Computed values

| Formula | Symmetry | Case | Functional | Remark | Result |
|---|---|---|---|---|---|
| amorphous phase of In-Ga-Zn-O with 3:2:1 cation stoichiometry | - | O atom (of a hydroxyl; neighbours Zn at 2.08 Å (which has 4 O), In at 2.15 Å (6 O), In at 2.32 Å (6 O); H at 0.999 Å; 1.0 Å from the defect) at interstitial H (charge +1; as a hydroxyl; nearest metals In at 2.5 Å, Zn at 2.5 Å, Zn at 2.8 Å, In at 2.9 Å and In at 3.0 Å) | r2SCAN | not checked against measurements; a learned potential made the glass; without the cell's charged background, about 0.2 eV higher per unit of positive charge; with the core hole its sign may differ | O 1s XPS binding energy shift (initial-state approximation) referenced to the mean of all O sites in the defect-free film 0.83 eV; initial-state O 1s core-level binding energy shift relative to the same atom in the defect-free structure 1.06 eV |
| amorphous phase of In-Ga-Zn-O with 1:1:4 cation stoichiometry | - | Zn atom (neighbours O at 1.90, 1.95, 2.04 and 2.09 Å; nearest metal Zn at 2.98 Å), defect-free, quenched sample 6 | LAK ΔSCF on r²SCAN geometries | not checked against measurements; a learned potential made the glass | core-electron binding energy shift ΔCEBE of Zn 2p from the Zn mean in the defect-free film 0.11 eV |
| wurtzite ZnO | P63mc | Cr on Zn's site, charge +2, 2 unpaired electrons, no free-carrier scattering, 1e20 defects/cm³ | HSE06 (partly with r²SCAN force constants) + T-matrix and Boltzmann transport | the same calculation in r2SCAN missed its lab check on dopants that give free carriers; the defect's scattering is probably a little low; leaves out scattering by the defect's spin or reorientation; the longest shear waves are probably too slow | mean phonon-defect scattering rate at 0.5 THz (force-constant perturbation only) 0.018 ns⁻¹; mean phonon-defect scattering rate at 1 THz (force-constant perturbation only) 0.23 ns⁻¹ |
| metal-insulator-metal stack of monoclinic (010) ZrO₂ with (001) TiN electrodes and an additional oxygen dose of 5.5 × 10¹⁴ atoms/cm² | - | Ti atom (bonded to 5 N at 1.96 to 2.19 Å and 1 Cl at 2.49 Å; bonded to the added Cl; 2.4 Å into the electrode from the electrode's outer plane) at Cl on N's site (in the electrode's outer plane) in a stack | PBEsol ΔSCF on r²SCAN geometries | atoms' shifts narrowly missed their lab check; one small model of the interface | Ti 2p core-level shift relative to the same atom in the defect-free structure -0.22 eV; Ti 2p core-level shift in the initial-state approximation, with respect to the same atom in the absence of the defect -0.22 eV; final-state term of ΔE_B(Ti 2p) relative to the same atom in the defect-free model 0.00 eV |